Simulation summary

compound & symmetry & method & average volume per atom [Å³ per atom] \\
\hline
SrCaCuSb & I-4m2, no. 119 & PBEsol & 26.8 \\
Y2Pt3PdCd2 & Cm & r2SCAN & 20.0 \\
ScHfIrCo & F-43m & PBEsol & 15.8 \\
CaScBi2 & R-3m, no. 166 & PBEsol & 29.3 \\
SnS2 & R-3m, no. 166 & r2SCAN+D3(BJ) & 23.0 \\
Zr2TaRh & P4/mmm, no. 123 & r2SCAN+rVV10 & 18.8 \\
H8N2IBr & P4mm, no. 99 & r2SCAN+D3(BJ) & 12.2 \\
VWMoPd & I4mm, no. 107 & PBEsol & 14.7 \\